First-principles data

orthorhombic La3YI2O12Cl2 (No. 18), compare: mixture | RPBE against the same mixture | ΔE_RPBE vs. competing-phase mixture: 50 meV atom⁻¹
tetragonal NaMg2PdPt2 (No. 123), compare: mixture | RPBE against the same mixture | ΔE_RPBE vs. competing-phase mixture: 67 meV atom⁻¹
tetragonal CaBeGe (No. 129), compare: mixture | RPBE against the same mixture | ΔE_RPBE vs. competing-phase mixture: 77 meV atom⁻¹
NiAs-type IrTe, compare: mixture | RPBE against the same mixture | ΔE_RPBE vs. competing-phase mixture: 313 meV atom⁻¹
Zr2CuSb3 (P-4m2), compare: mixture | RPBE against the same mixture | ΔE_RPBE vs. competing-phase mixture: 48 meV atom⁻¹
tetragonal YC2, compare: mixture | RPBE against the same mixture | ΔE_RPBE vs. competing-phase mixture: 65 meV atom⁻¹
orthorhombic Y6B7F6 (No. 38), compare: mixture | RPBE against the same mixture | ΔE_RPBE vs. competing-phase mixture: 62 meV atom⁻¹
trigonal Th3C2As (No. 164), compare: mixture | RPBE against the same mixture | ΔE_RPBE vs. competing-phase mixture: 0.0 meV atom⁻¹
tetragonal SrPd2Zn2 (No. 139), compare: mixture | RPBE against the same mixture | ΔE_RPBE vs. competing-phase mixture: 41 meV atom⁻¹